Computed values

Formula  Symmetry  Method  Remark  Heat of formation [eV per atom]
SnPtBa  P2_13, no. 198  SG4  -  -0.82
Pd8YLa3Cd4  R-3m, no. 166  MS-B86bl  -  -0.67
CoVGe  P4/nmm, no. 129  rMS-RPBEl  -  -0.08
Mg3CdSn2O6  P4mm  vdW-DF2  doubtful: it includes the strain energy of another functional's geometry  -1.94